Simulation summary

| crystal | symmetry | method | result | experimental value |
|---|---|---|---|---|
| LiAl(CN2)2 | Pnnm | LDA | density 2.50 g/cm³ | - |
| CrB-type NbB | Cmcm, #63 | r2SCAN | density 7.54 g/cm³; cohesive energy 7.16 eV/atom; states at Fermi level 0.233 per eV per atom | density = 7.5 g/cm³ |